DFT results

- CdO₂Zn (space group Pmn2₁): SCAN+rVV10 theoretical band-gap energy 0.41 eV
- Al₃GaInSb₅ (space group R3m): DD-RSH-CAM theoretical smallest direct gap 0.799 eV
- C₂NaPtRb (space group P3m1): r2SCAN electron band mass 0.23 m_0
- AsCdSbSn (space group I2₁2₁2₁): r2SCAN V/N 31.6 Å^3/atom
- MgO₄Ti₂ (space group Fd3̄m), -1% uniaxial strain along [001]: PBEsol (remark: without LO-TO splitting) ω_max(Γ) 647 1/cm
- inverse Heusler CoGaTi₂: WC net magnetic moment μ 0.50 μB per atom
- As₂Ca₂Sr (space group P3̄m1): PBEsol direction-averaged n(0) 2.738
- Rh2NiZn4 (space group I4/mmm): PBEsol softest optical mode frequency at q = 0 (negative if unstable) 57.85 1/cm, basal-plane ρe-ph at room temperature 5.338 micro-ohm cm, phonon-limited resistivity along the c axis at room temperature 8.975 micro-ohm cm, EPC constant λ 0.102, electron mean free path at room temperature 36.01 nm
- AgAu₂Nb (space group P4/mmm): PBEsol electronic density of states near the Fermi level (within about 0.2 eV) 0.617 states/eV per atom, mean carrier speed at the Fermi energy 5.453 10⁵ m/s, modulus of rigidity (Hill average) 48.88 GPa, aggregate Young's modulus Y (VRH) 133.4 GPa, elastic stiffness coefficient c11 218.0 GPa, elastic stiffness coefficient c12 122.0 GPa
- FeNb₃Rh₂ (space group P4/mmm): PBEsol bulk modulus 233 GPa
- Pd₄Pt₄Zr (space group Cm): r²SCAN+SOC theoretical band-gap energy 0.00 eV
- NaCl-type MgSe, +2.4% uniaxial strain along [001]: r²SCAN+D3(BJ) softest optical mode frequency at q = 0 (negative if unstable) 143.4 1/cm, mean high-frequency relative permittivity 5.754, direction-averaged n(0) 2.399, double refraction (ne − no) 0.016 [experiment: unstrained MgSe (halite type, Fm-3m): refractive index 2.48 (at 589 nm); unstrained MgSe (rock-salt, Fm-3m): electronic permittivity 5.95]
- As₂BaO₈Ti (space group P3̄m1): MS0 (remark: doubtful) electron band mass 1.02 m_0
- BaZnF5 (space group C2/c): MS-PBEl electronic density of states near the Fermi level (within about 0.4 eV) 0.590 states/eV per atom
- AlC₂Ta₃ MAX phase, +1.5% uniaxial strain along [0001]: r2SCAN softest optical mode frequency at q = 0 (negative if unstable) 48.19 1/cm
- AlNTiV (space group P6̄m2): PET-MAD-S 1.6 (machine-learned potential) elastic stiffness coefficient c44 128.3 GPa, Hill-averaged Poisson ratio 0.205, longitudinal sound speed in the polycrystalline material 7.952 km s⁻¹, polycrystalline transverse sound velocity 4.842 km s⁻¹, Debye temperature from elastic constants 689.4 K